Computed values

- Ga7AlSe5S3 [P3m1], at 2 GPa: r2SCAN+D3(BJ) volume 22.2 Å³/atom